DFT results

We ran DFT (r2SCAN) on orthorhombic TlTeF5 (Pnma) and found that its r2SCAN electronic dielectric constant is 2.79.
We ran r²SCAN+rVV10 on TaVC (P3m1) and found that its bulk modulus is 255 GPa.
When the (101) surface of PdPtSi2 (P21/m) is calculated with DFT (r2SCAN), the surface energy σ is 1.45 J/m².
We ran r²SCAN+rVV10 on the (100) surface of TiGeO4 (Cmmm) and found that its ionization energy is 7.84 eV.
When the (101) surface of In2GeS (P-4m2) is calculated with r²SCAN+rVV10, the surface energy σ is 0.71 J/m².
We ran DFT (r2SCAN) on the (1-12) surface of Ca2La2MgTi3O12 (P1) and found that its surface energy σ is 1.28 J/m².
We ran r²SCAN+rVV10 on a (100)-oriented surface of orthorhombic SiTe (Pnma) and found that its surface energy σ is 0.24 J/m².
We ran evGW0 on Mg3TeSe2 (Cc) and found that its calculated electronic band gap is 4.27 eV.
When rhombohedral ScInTe3 (scandium indium telluride) (R3c) is calculated with r²SCAN+rVV10, the D_calc is 5.76 g/cm³, the E_compound − E_competing phases is 76 meV atom⁻¹ and the energy of cohesion is 3.73 eV/atom.
When the (0001) surface of NiAsO3 (P-31m) is calculated with r²SCAN+U, the surface energy σ is 0.63 J/m².
We ran r²SCAN+rVV10 on tetragonal La4Al3O10 (lanthanum aluminum oxide) (I4/mmm) and found that its G is 115 GPa and its modulus of elasticity is 290 GPa.
When K3BiO3 (P213) is calculated with r²SCAN+rVV10, the calculated electronic band gap is 3.76 eV.
When orthorhombic In3AsP2 (Imm2) (temperature: 300) is calculated with r²SCAN+rVV10, the phonon thermal conductivity κph in the direction where it is highest, from the Boltzmann equation with r2SCAN at 300 K is 39.26 W/m-K, the directionally averaged lattice thermal conductivity κl at 300 K for a monoisotopic composition (Peierls–Boltzmann equation, r2SCAN) is 38.85 W/m-K, the four-phonon contribution to the total scattering rate of heat-carrying phonons at 300 K (BTE, r2SCAN) is 29.0 %, the κ-weighted median phonon MFP (r2SCAN, BTE, 300 K) is 977.9 nm, the lattice thermal conductivity κa at 300 K from r2SCAN BTE calculations is 39.26 W/m-K and the BTE-calculated b-direction phonon thermal conductivity κph at 300 K in r2SCAN is 38.80 W/m-K.
When orthorhombic AlCdON (Pmc21) is calculated with r²SCAN's bands fitted to HSE06's (with spin-orbit coupling), the band-gap energy of the bands employed, from HSE06 with spin-orbit coupling (SOC) is 1.92 eV.
When hexagonal WSi2 (P6222) is calculated with hybrid DFT (HSE06), the calculated lowest direct bandgap is 1.14 eV.
We ran DFT (r2SCAN) on hexagonal Y2PtSe (yttrium platinum selenide) (P63/mmc) and found that its bulk modulus is 82 GPa.